First-principles data

At the DD-PBE0 on r2SCAN geometries level, one extra Be atom in porous carbon-doped silicon oxide (SiCOH) with two methyl groups for each three Si (charge state 0, averaged over cells) (remark: not checked against measurements; the glass is a bond-switching model; a saddle is unconfirmed; a lower path may be missing) shows an Em for migration 10 Å away from the lowest-energy site of 3.03 eV.
At the DD-PBE0 on r2SCAN geometries level, lanthanum interstitial in hydrogenated silicon nitride glass (SiN:H), 20 at.% hydrogen (charge state +1, averaged over cells) (remark: not checked against measurements; the glass is a bond-switching model; a lower path may be missing; the guest binds to a flaw of the glass in some cells) shows an Em for migration 10 Å away from the lowest-energy site of 4.62 eV.
According to PBEsol on r2SCAN geometries, an extra gallium atom in compacted amorphous SiO2 (charge state +1, averaged over cells) (remark: not checked against measurements; the glass is a bond-switching model) has an Em for migration 10 Å away from the lowest-energy site of 1.39 eV.
According to r2SCAN+rVV10 on r2SCAN geometries, an added Rh atom in a-Ta3N5 (charge state +3, averaged over cells) (remark: not checked against measurements; a learned potential made the glass; charge or spin leaves the guest in some cells; a lower path may be missing) has an Em for migration 10 Å away from the lowest-energy site of 2.98 eV.
According to DD-PBE0 on r2SCAN geometries, one Tl atom dissolved in the fluorosilicate dielectric (SiOF) with 7% F (charge state +1, averaged over cells) (remark: not checked against measurements; the glass is a bond-switching model) has an Em for migration 10 Å away from the lowest-energy site of 1.24 eV.
According to HSE06 on r2SCAN geometries, an added Ti atom in a-Al3O3N (charge state 0, averaged over cells) (remark: not checked against measurements; a learned potential made the glass; charge or spin leaves the guest in some cells; an electronic state is unsure) has an Em for migration 10 Å away from the lowest-energy site of 3.21 eV.
According to DD-PBE0 on r2SCAN geometries, a single Y interstitial in amorphous SiO2 containing one OH group for every six Si atoms (charge state +1, averaged over cells) (remark: not checked against measurements; the glass is a bond-switching model; a lower path may be missing; a saddle is unconfirmed) has an Em for migration 10 Å away from the lowest-energy site of 4.31 eV.
According to PBEsol on r2SCAN geometries, an added Ir atom in a-HfAl2O5 (charge state 0, averaged over cells) (remark: not checked against measurements; a learned potential made the glass; a lower path may be missing; the glass settles at the lowest site, which raises the barrier) has an Em for migration 10 Å away from the lowest-energy site of 2.38 eV.